According to r2SCAN+rVV10, Si substituting for P (site 2 of 2) in RbP2H3O6 (P-1) (1 in 4) (remark: doubtful: it includes the strain energy of another functional's geometry) has a substitutional energy of 0.86 eV. At the DFT-LDA level, In(Ge) (site 1 of 5) in Sn2Ge6Se7Te (Cm, monoclinic) (substituted fraction x = 1/12) (remark: doubtful: it includes the strain energy of another functional's geometry) shows a substitutional energy of -0.09 eV. According to r2SCAN meta-GGA, Ag(Zn) (9-fold site) in LaRh2Zn5 (Immm, orthorhombic) (substituted fraction x = 1/20) has a substitutional energy of 0.56 eV. At the rev-vdW-DF2 level, Zn(Nb) in 1T-NbS2 (P-3m1, trigonal) (substituted fraction x = 1/9) (remark: doubtful: it includes the strain energy of another functional's geometry) shows a substitutional energy of 2.84 eV. According to DFT (PBEsol), Ni(Pt) in VPt2Pd6 (Fmmm, orthorhombic) (substituted fraction x = 1/6) has a substitutional energy of 0.30 eV. At the DFT-LDA level, As(Si) in ZrPtSi (Pnma, orthorhombic) (substituted fraction x = 1/8) (remark: doubtful: it includes the strain energy of another functional's geometry) shows a substitutional energy of 0.74 eV. At the DFT-LDA level, Br(Se) (site 1 of 4) in 4Ha-NbSe2 (substituted fraction x = 1/24) (remark: doubtful: it includes the strain energy of another functional's geometry) shows a substitutional energy of -0.80 eV. At the r2SCAN+rVV10 level, Ga(Hg) (site 1 of 4) in CdHg4Zn3Te8 (Cm, monoclinic) (substituted fraction x = 1/12) (remark: doubtful: it includes the strain energy of another functional's geometry) shows a substitutional energy of 0.16 eV. At the DFT (PBEsol) level, Cl substituting for P in V3P (Pm-3n) (1 in 8) shows a substitutional energy of 3.81 eV. At the DFT (PBEsol) level, Co(Hg) in wurtz-stannite Cu2HgSiS4 (substituted fraction x = 1/4) shows a substitutional energy of 0.30 eV. According to DFT-LDA, In(Cd) (next to 1 S and 3 Se) in Mg2Cd2S3Se (P3m1, trigonal) (substituted fraction x = 1/8) (remark: doubtful) has a substitutional energy of 1.06 eV. At the DFT (PBEsol) level, W(Ti) (5-fold site) in Ti4N3 (Cmmm, orthorhombic) (substituted fraction x = 1/16) shows a substitutional energy of 2.76 eV. According to SevenNet-l3i5 (machine-learned potential), La(Y) (13-fold site) in Y4Rh3Au (P4/mmm, tetragonal) (substituted fraction x = 1/16) has a substitutional energy of 0.28 eV. According to r2SCAN meta-GGA, I(S) (site 3 of 5) in Hf3S5Te (P3m1, trigonal) (substituted fraction x = 1/20) (remark: doubtful: it includes the strain energy of another functional's geometry) has a substitutional energy of 1.21 eV. At the DFT-LDA level, P(Te) in AgCuAl2Te4 (I-4, tetragonal) (substituted fraction x = 1/16) (remark: doubtful: it includes the strain energy of another functional's geometry) shows a substitutional energy of 0.66 eV. According to DFT (PBEsol), Y(Hf) in HfMn (Fd-3m, cubic) (substituted fraction x = 1/12) (remark: doubtful) has a substitutional energy of 1.08 eV.